HSE06 hybrid DFT gives a (010) slab of Ir₂MnTe₆ [C2/m] (slab thickness = 5.9 Å) a magnetic moment per atom of 0.41 μB/atom.
vdW-DF predicts that ordered Hf₁.₅Ti₀.₅Pd [P4mm] has a near-Fermi-level density of states (DOS, window half-width ≈ 0.4 eV) of 0.702 states/eV per atom.